CrIr2Te4 (C2/m)
functional: WC
density of states within about 0.2 eV of the Fermi level: 0.497 states/eV per atom
spin polarisation near the Fermi level: 35.57 %
largest spin moment on one atom: 3.009 μB

C4MoSi2Zr (P3m1, No. 156), P3m1-type order, 10% pairs of dissimilar atoms
functional: mBEEF
remark: doubtful: it includes the strain energy of another functional's geometry
energy relative to the P3m1 order with 40% unlike pairs: -101.1 meV/atom

Ruddlesden-Popper distrontium stannate (I4/mmm, No. 139)
functional: DFT (r2SCAN)
energy of formation: -2.67 eV per atom

BCuTi (R3m, No. 160)
functional: DFT (PBEsol)
volume: 11.4 Å³ per atom

HgSnZr2 (P4/mmm, No. 123)
functional: TM
density of states within about 0.2 eV of the Fermi level: 0.752 states/eV per atom
mean Fermi velocity: 4.083 10⁵ m/s

GaGd4Hg2Pt (Pmmm, No. 47), -1.5% strain applied along the [010] axis
functional: SevenNet-l3i5 (machine-learned potential)
lowest optical phonon at the zone centre (negative if imaginary): 13.85 cm⁻¹

AsSbY2 (P4/mmm, No. 123)
functional: SevenNet-0 (machine-learned potential)
remark: without LO-TO splitting
top optical phonon: 162 cm⁻¹

Fe3IrSc2 (R-3m, No. 166), moments aligned ↑↑↓
functional: hybrid DFT (HSE06)
largest spin moment on one atom: 2.919 μB

PuF3 (P63/mmc)
functional: hybrid DFT (HSE06)
calculated band gap: 3.78 eV

Sr6AgPt (P-3)
functional: DFT (PBEsol)
volume: 42.8 Å³ per atom

magnesium dicarbide (MgC2) (P42/mnm, No. 136), (001) in-plane biaxial strain of +0.8%
functional: hybrid DFT (HSE06)
strain normal to the (001) plane: -0.555 %

Y5HfZn6 (Immm)
functional: DFT (r2SCAN)
energy of formation: -0.34 eV per atom

Cu7Pb (I4/mmm, No. 139)
functional: MACE-MPA-0 (machine-learned potential)
energy of formation: 0.14 eV per atom

Ca4WSnO8 (P4/mmm)
functional: MACE-MPA-0 (machine-learned potential)
remark: without LO-TO splitting
top optical phonon: 745 cm⁻¹

Au8Hf3Ta (Immm, No. 71)
functional: hybrid DFT (HSE06)
density of states within about 0.4 eV of the Fermi level: 0.302 states/eV per atom

MnPd (P4/mmm, No. 123)
functional: rVV10
remark: not the ground state; doubtful: it relaxed to a cell whose proportions differ from the given one's by over 8%
net moment: 2.21 μB per atom